DFT results

Q: What does r2SCAN with HSE06 band edges give for W substituting for Nb (WNb) in cation-ordered rock-salt Li3NbO4?
A: The N_unpaired (q = +1) is 0.00, the N_unpaired (q = 0) is 1 and the N_unpaired (q = -1) is 0.00.

Task: estimate the r2SCAN with HSE06 band edges result for a S vacancy (VS) in AgZnPS4 in Pna2_1 (at (0.17, 0.95, 0.85), Wyckoff 4a) (remark: further charges may be stable).
Answer: N_unpaired (q = +2) 0.00, N_unpaired (q = +1) 1 and N_unpaired (q = 0) 0.00

Task: estimate the r2SCAN+rVV10 with HSE06 band edges result for O substituting for As (OAs) in SrAs in P-62m (Wyck. 4h, x/a = 1/3, y/b = 2/3, z/c = 0.21) (remark: further charges may be stable).
Answer: N_unpaired (q = 0) 1 and N_unpaired (q = -1) 0.00

Task: estimate the r2SCAN with HSE06 band edges result for the Ta self-interstitial (Ta_i) in LaTa3O9 in C2/m (remark: further charges may be stable).
Answer: N_unpaired (q = +5) 0.00 and N_unpaired (q = +4) 1

Task: estimate the r2SCAN with HSE06 band edges result for Sn substituting for Ta (SnTa) in B-Ta2O5 (remark: further charges may be stable).
Answer: N_unpaired (q = 0) 1 and N_unpaired (q = -1) 0.00

Task: estimate the r2SCAN with HSE06 band edges result for Y on Ba's site in BaY4Si5O17 in P21/m.
Answer: N_unpaired (q = +1) 0.00 and N_unpaired (q = 0) 1

Task: estimate the r2SCAN with HSE06 band edges result for N substituting for O (NO) in hexagonal delafossite CuScO2 (remark: further charges may be stable).
Answer: N_unpaired (q = 0) 1 and N_unpaired (q = -1) 0.00

Task: estimate the r2SCAN+rVV10 with HSE06 band edges result for a Ba-on-Mg antisite (BaMg) in BaMg2P2 in P-3m1.
Answer: N_unpaired (q = +1) 1 and N_unpaired (q = 0) 0.00